gas-phase protolysis TiCp(OH)Cl2 + H2O → TiCp(OH)2Cl + HCl / ωB97X-D3(BJ) / reaction entropy at 298 K and 1 bar -3.7 J/(mol K) / zero-point contribution to the reaction enthalpy -7.7 kJ/mol
gas-phase protolysis Rh(C2H4)2(acac) + N2H4 → Rh(NH2NH)(C2H4)2 + Hacac, Hacac: acetylacetone (enol), acac: acetylacetonate / ωB97X-D3(BJ) / reaction entropy at 298 K and 1 bar 29.2 J/(mol K) / zero-point contribution to the reaction enthalpy -1.5 kJ/mol
the gas-phase ligand exchange In(CH3)F2 + Al(CH3)3 → In(CH3)2F + Al(CH3)2F / ωB97X-D3(BJ) / reaction entropy at 298 K and 1 bar 6.0 J/(mol K) / zero-point contribution to the reaction enthalpy 2.8 kJ/mol
gas-phase silylation Cu(P(CH3)3)Cp + SiH4 → Cu(P(CH3)3)(SiH3) + CpH / ωB97X-D3(BJ) / reaction entropy at 298 K and 1 bar 34.7 J/(mol K)
the gas-phase abstraction TiI4 + GeH3 → TiI3 + GeH3I / ωB97X-D3(BJ) / reaction entropy at 298 K and 1 bar 25.4 J/(mol K) / zero-point contribution to the reaction enthalpy 7.0 kJ/mol
gas-phase reaction between Ta(CH3)3Cl2 and SiCl2 yielding the insertion product Ta(SiCl3)(CH3)3Cl / ωB97X-D3(BJ) / reaction entropy at 298 K and 1 bar -180.8 J/(mol K) / zero-point contribution to the reaction enthalpy 4.3 kJ/mol
gas-phase exchange reaction between SiH2(CH3)N(CH3)2 and BH3 to form SiH3N(CH3)2 + BH2CH3 / ωB97X-D3(BJ) / reaction entropy at 298 K and 1 bar 25.9 J/(mol K) / zero-point contribution to the reaction enthalpy 1.8 kJ/mol
gas-phase ligand-exchange reaction GaF3 + SiCl4 → GaClF2 + SiCl3F / ωB97X-D3(BJ) / reaction entropy at 298 K and 1 bar 20.2 J/(mol K) / zero-point contribution to the reaction enthalpy 1.2 kJ/mol
gas-phase reaction SiH3N(CH3)2 + HBr → SiH2BrN(CH3)2 + H2 / ωB97X-D3(BJ) / reaction entropy at 298 K and 1 bar -31.7 J/(mol K) / zero-point contribution to the reaction enthalpy -5.1 kJ/mol
the gas-phase ligand exchange BCl2CH3 + Al(CH3)3 → BCl(CH3)2 + Al(CH3)2Cl / ωB97X-D3(BJ) / reaction entropy at 298 K and 1 bar 8.4 J/(mol K) / zero-point contribution to the reaction enthalpy 4.9 kJ/mol
gas-phase abstraction MoCp2Cl2 + H → MoCp2Cl + HCl / ωB97X-D3(BJ) / reaction entropy at 298 K and 1 bar 38.2 J/(mol K) / zero-point contribution to the reaction enthalpy 9.6 kJ/mol
gas-phase reaction Al(C2H5)3 + CH3CH2OH → Al(CH3CH2O)(C2H5)2 + C2H6 / ωB97X-D3(BJ) / reaction entropy at 298 K and 1 bar -8.6 J/(mol K) / zero-point contribution to the reaction enthalpy 3.7 kJ/mol